r2SCAN run on Mg3La3Sc3Cd2In (space group Imm2) finished: mean separation ⟨d⟩ between cadmium and its 8 closest neighbors = 3.258 Å
r2SCAN run on orthorhombic barium magnesium cadmium antimonide (Ba2Mg3CdSb4) (space group C222) finished: mean separation ⟨d⟩ between cadmium and its 8 closest neighbors = 3.070 Å
r2SCAN run on orthorhombic MgCd2Ti3Ru3Ir3 (space group Imm2) finished: mean separation ⟨d⟩ between cadmium and its 8 closest neighbors = 2.721 Å